Simulation summary

harmonic transition-state theory on r2SCAN+rVV10//rev-vdW-DF2 gives the reaction Mo(CH2CHCH2)Cp(CO)2* → MoCp(CO)2* + CH2CHCH2* on Mo(110) precovered with 1.7 CH2CHCH2 per nm² (supercell area of 1.75 nm²) (remark: the same calculation in rev-vdW-DF2 missed its lab check on clean surfaces' barriers; may be too fast, as any rise to the separated fragments isn't counted) a log10 of the reaction probability per collision from the gas (300 °C, if the layer doesn't block it) of 0.0.